Compound	Case	Functional	Remark	avg. bond length (stretching bonds) [Å]
a-SiO₂ (4.1 OH/nm²)	band of the Hf-N stretch of N bonded to two C and Hf (mixed with the skeletal bend at N bonded to two C and Hf; the lower in wavenumber of 2 such; 2 modes per cell) at the reacting site before the step O-H* + O-Hf(NEtMe)3* → (O)2Hf(NEtMe)2* + HNEtMe (earlier: Hf(NEtMe)4 binds at O-H and loses NEtMe as HNEtMe), lateral cell size 1.5 nm²	rev-vdW-DF2	one small patch, and a learned potential made the glass	2.054